{"formula": "CaInO2I", "sg": "C2/m", "xc": "r²SCAN+D3(BJ)-ATM", "formation energy [eV/atom]": -2.23}
{"formula": "AlBiSe3", "sg": "R3m", "xc": "optB86b-vdW", "formation energy [eV/atom]": -0.57}
{"formula": "ordered Ge0.1Si0.9", "sg": "I-4", "xc": "LDA", "formation energy [eV/atom]": 0.00}
{"formula": "Zn2BeS2Te", "sg": "Imm2", "xc": "r2SCAN", "formation energy [eV/atom]": -0.80}
{"formula": "SrLiSb", "sg": "P6_3/mmc", "xc": "PBEsol", "formation energy [eV/atom]": -0.96}
{"formula": "Sr4BiMoH4", "sg": "Cmmm", "xc": "MACE-MPA-0 (machine-learned potential)", "formation energy [eV/atom]": -0.18}
{"formula": "Rh3Pd", "sg": "P4/mmm", "xc": "LDA", "remark": "doubtful: it includes the strain energy of another functional's geometry", "formation energy [eV/atom]": 0.06}
{"formula": "Bi2Sn3P6", "sg": "R3m", "xc": "r2SCAN", "formation energy [eV/atom]": 0.10}
{"formula": "Co2MoB2", "sg": "I4/mmm", "xc": "r2SCAN", "formation energy [eV/atom]": -0.24}
{"formula": "Pb2Sn2SeS2Te", "sg": "Cm", "xc": "MACE-MPA-0 (machine-learned potential)", "formation energy [eV/atom]": -0.44}
{"formula": "Al3GaN3As", "sg": "P3m1", "xc": "RPA@r²SCAN", "formation energy [eV/atom]": -0.79}
{"formula": "Al3Ga4N3Sb4", "sg": "R3m", "xc": "PET-OMAD-S (machine-learned potential)", "formation energy [eV/atom]": 0.05}
{"formula": "LiPt2Y", "sg": "I4/mmm", "xc": "r²SCAN+SOC", "formation energy [eV/atom]": -0.92}
{"formula": "RhAgS2", "sg": "R-3m", "xc": "LDA", "formation energy [eV/atom]": -0.45}
{"formula": "In3Ni2RuMg3", "sg": "P-62m", "xc": "HSE06", "formation energy [eV/atom]": -0.10}
{"formula": "Sc3AlB8", "sg": "P6/mmm", "xc": "SCAN", "remark": "doubtful: it includes the strain energy of another functional's geometry", "formation energy [eV/atom]": -0.69}
{"formula": "CdPbSrO2Cl2", "sg": "Cm", "xc": "r2SCAN", "formation energy [eV/atom]": -1.93}
{"formula": "AgYSr2F8", "sg": "I4/mmm", "xc": "r2SCAN", "formation energy [eV/atom]": -3.80}
{"formula": "Rh2CaO6", "sg": "P-31m", "xc": "r2SCAN", "remark": "doubtful", "formation energy [eV/atom]": -1.32}
{"formula": "Rb3SbSe4", "sg": "I-43m", "xc": "vdW-DF2", "formation energy [eV/atom]": -1.01}
{"formula": "Al2AsBi", "sg": "I-42d", "xc": "r²SCAN+SOC", "remark": "doubtful: it includes the strain energy of another functional's geometry", "formation energy [eV/atom]": -0.26}
{"formula": "SrRaSe2", "sg": "R-3m", "xc": "PET-MAD-S 1.6 (machine-learned potential)", "formation energy [eV/atom]": -2.28}
{"formula": "SnZrSe4", "sg": "P2/m", "xc": "rVV10", "formation energy [eV/atom]": -0.76}
{"formula": "Au2LaBaAs2", "sg": "P-3m1", "xc": "PET-OMat-S (machine-learned potential)", "formation energy [eV/atom]": -0.97}
{"formula": "Sn2Pb3SeTe4", "sg": "I4mm", "xc": "r2SCAN", "formation energy [eV/atom]": -0.43}
{"formula": "AlIn2NSb2", "sg": "P3m1", "xc": "r²SCAN+rVV10", "formation energy [eV/atom]": -0.03}
{"formula": "Mg3Ga3Si2TaO14", "sg": "P321", "xc": "WC", "remark": "doubtful: it includes the strain energy of another functional's geometry", "formation energy [eV/atom]": -2.44}
{"formula": "ZrHf2N", "sg": "Immm", "xc": "LDA", "formation energy [eV/atom]": -1.13}
{"formula": "ZnHg4S4Te", "sg": "Imm2", "xc": "r²SCAN+SOC", "remark": "doubtful: it includes the strain energy of another functional's geometry", "formation energy [eV/atom]": -0.36}
{"formula": "HgZn2Ge3As6", "sg": "C2", "xc": "LDA", "remark": "doubtful: it includes the strain energy of another functional's geometry", "formation energy [eV/atom]": -0.03}
{"formula": "arsenic trisulfide", "sg": "Pnma", "xc": "PET-OMat-S+D3(BJ) (machine-learned potential)", "formation energy [eV/atom]": -0.20, "expt.": "As2S3 (α, orpiment, P21/c): formation enthalpy -85.8 kJ/mol, or -0.178 eV/atom (298.15 K)"}
{"formula": "Mo4Nb3", "sg": "R3m", "xc": "PBEsol", "formation energy [eV/atom]": -0.10}